Q: What does PBE0-D3(BJ) give for the gas-phase reaction Al2(CH3)4Cl2 → 2 Al(CH3)2Cl (remark: not checked against measurements)?
A: The heat of dissociation at 298 K is 132.6 kJ/mol and the entropy of reaction at 298 K and 1 bar is 203 J/(mol K).